{"formula": "RbAg3Mg4Sb4 (rubidium silver magnesium antimonide)", "sg": "I4mm, tetragonal", "xc": "PET-OMAD-S (machine-learned potential)", "remark": "doubtful: the cell and its end members may not have kept one structure", "E_mix (ref. RbMgSb and AgMgSb, both P4/nmm) [meV per atom]": 90.33}